{"formula": "SnO", "case": "two-dimensional (2D) nanosheet", "xc": "DFT (PBEsol)", "ionization potential [eV]": 5.5}
{"formula": "GaAlO3(10-11) slab", "sg": "R-3", "case": "8.1 Å slab", "xc": "PBE0@PBE", "ionization potential [eV]": 9.0}
{"formula": "Li2AgSb(100) slab", "sg": "Cmcm", "case": "8.1 Å slab", "xc": "SCAN", "ionization potential [eV]": 3.5}
{"formula": "BN", "sg": "P-6m2", "case": "two-dimensional (2D) nanosheet, layer number N = 1", "xc": "revPBE", "ionization potential [eV]": 5.7}
{"formula": "Li3As", "sg": "Fm-3m", "case": "(110) surface, 19.5 Å film", "xc": "HSE03", "ionization potential [eV]": 4.2}
{"formula": "HgZnTe2", "sg": "R3m", "case": "(11-20) surface, 6.7 Å film", "xc": "HSEsol", "ionization potential [eV]": 5.6}
{"formula": "tetragonal γ-LiAlO2(001) slab", "case": "9.4 Å slab", "xc": "LAK", "ionization potential [eV]": 6.7}
{"formula": "beta-Si3N4(0001) slab", "case": "5.9 Å slab", "xc": "PBE+D3(BJ)", "ionization potential [eV]": 6.0}